Relaxed structures from a DFT study of the reaction Ni(CH2CHCH2)(Cp)* → Ni(cyclo[CCHCHCHCH])(CH2CHCH2)* + H* on Si-terminated NiSi2(111) precovered with 7.8 Cl per nm²

They can include metastable forms and reference structures, such as a clean host or a free molecule. Learned potentials proposed many of the starting structures, and made any amorphous part.

A slab (Cl9Ni36Si72), relaxed in rev-vdW-DF2 with the first 54 atoms held:
117
Lattice="11.5344 0 0 -5.7672 9.9891 0 0 0 30" pbc="T T F"
Si 0 2.22 6
Si 3.845 2.22 6
Si 7.69 2.22 6
Si -1.922 5.55 6
Si 1.922 5.55 6
Si 5.767 5.55 6
Si -3.845 8.879 6
Si 0 8.879 6
Si 3.845 8.879 6
Ni 1.922 1.11 6.785
Ni 5.767 1.11 6.785
Ni 9.612 1.11 6.785
Ni 0 4.44 6.785
Ni 3.845 4.44 6.785
Ni 7.69 4.44 6.785
Ni -1.922 7.769 6.785
Ni 1.922 7.769 6.785
Ni 5.767 7.769 6.785
Si 0 0 7.57
Si 3.845 0 7.57
Si 7.69 0 7.57
Si -1.922 3.33 7.57
Si 1.922 3.33 7.57
Si 5.767 3.33 7.57
Si -3.845 6.659 7.57
Si 0 6.659 7.57
Si 3.845 6.659 7.57
Si 1.922 1.11 9.139
Si 5.767 1.11 9.139
Si 9.612 1.11 9.139
Si 0 4.44 9.139
Si 3.845 4.44 9.139
Si 7.69 4.44 9.139
Si -1.922 7.769 9.139
Si 1.922 7.769 9.139
Si 5.767 7.769 9.139
Ni 0 0 9.924
Ni 3.845 0 9.924
Ni 7.69 0 9.924
Ni -1.922 3.33 9.924
Ni 1.922 3.33 9.924
Ni 5.767 3.33 9.924
Ni -3.845 6.659 9.924
Ni 0 6.659 9.924
Ni 3.845 6.659 9.924
Si 0 2.22 10.709
Si 3.845 2.22 10.709
Si 7.69 2.22 10.709
Si -1.922 5.55 10.709
Si 1.922 5.55 10.709
Si 5.767 5.55 10.709
Si -3.845 8.879 10.709
Si 0 8.879 10.709
Si 3.845 8.879 10.709
Si -1.889 3.31 12.295
Si 1.948 3.317 12.291
Si 5.796 3.31 12.294
Si -3.813 6.649 12.287
Si 0.043 6.636 12.299
Si 3.877 6.643 12.275
Si -5.746 9.975 12.281
Si -1.889 9.967 12.313
Si 1.961 9.962 12.297
Ni 0.028 2.202 13.034
Ni 3.864 2.214 13.044
Ni 7.732 2.193 13.037
Ni -1.88 5.528 13.034
Ni 1.971 5.535 13.041
Ni 5.804 5.534 12.995
Ni 3.885 8.846 13.048
Ni -3.836 8.867 13.043
Ni 0.06 8.84 13.066
Si 5.794 1.097 13.787
Si 0.055 4.423 13.833
Si 7.719 4.422 13.823
Si -1.905 7.754 13.791
Si 1.943 1.1 13.853
Si 9.652 1.069 13.853
Si 3.886 4.437 13.89
Si 1.985 7.737 13.928
Si 5.789 7.736 13.906
Si 5.841 5.514 15.368
Si 0.024 2.201 15.478
Si 3.861 2.241 15.52
Si 7.729 2.209 15.489
Si -1.895 5.523 15.492
Si 2 5.545 15.495
Si 3.892 8.808 15.479
Si -3.864 8.852 15.487
Si 0.003 8.873 15.533
Ni 5.776 1.116 16.017
Ni -1.931 7.761 16.021
Ni 1.936 1.097 16.116
Ni 9.654 1.069 16.105
Ni 0.05 4.42 16.071
Ni 7.727 4.419 16.086
Ni 3.944 4.466 16.177
Ni 5.794 7.671 16.22
Ni 1.886 7.79 16.205
Si 7.68 0.086 16.932
Si -0.082 6.618 16.934
Si -1.908 9.978 16.922
Si -1.883 3.311 16.974
Si 1.977 3.341 16.998
Si 5.83 3.295 16.991
Si -3.777 6.622 17.002
Si -5.744 9.954 16.964
Si 4.498 6.259 17.594
Cl 2.74 7.291 18.266
Cl 7.661 0.202 19.005
Cl 5.865 2.923 19.023
Cl -1.846 3.283 19.047
Cl -0.194 6.585 19.005
Cl -3.453 6.778 19.039
Cl -1.845 9.962 18.991
Cl 1.974 3.366 19.075
Cl 5.08 5.933 19.565
